Cs2SeBr6 (space group Fm-3m), (111) surface, 12.3 Å film / GGA-PBEsol / calculated bandgap energy: 1.94 eV
Pd2AuCu3Sn6 (space group R3) / GGA-PBEsol / calculated bandgap energy: 0.00 eV
(112̄0)-oriented w-BN surface (space group P6₃mc), thickness t = 5.1 Å / r2SCAN meta-GGA / calculated bandgap energy: 4.56 eV [measured: bulk BN (hexagonal (α-BN), P63/mmc): band gap = 6.0 eV (approximate)]
ZnSiCS (space group R3m) / GGA-PBEsol / calculated bandgap energy: 0.81 eV